First-principles data

formula, system, functional, remark, vertical electron affinity [eV], adiabatic electron affinity E_ea [eV], vertical photodetachment energy of the anion [eV]
gaseous AlH3, name: aluminium trihydride, ωB97M-V//ωB97X-D3(BJ), not checked against measurements, 0.10, 0.25, 0.82